DFT results

an isolated pair of neutral Na and Ar atoms, lowest electronic state found, classical scattering by the repulsive part of the potential, by centre-of-mass energy by scalar-relativistic LDA (remark: not checked against measurements) → diffusion cross section at 100 eV 2.80 Å², diffusion cross section at 300 eV 1.44 Å², diffusion cross section at 1000 eV 0.666 Å², diffusion cross section at 3000 eV 0.266 Å²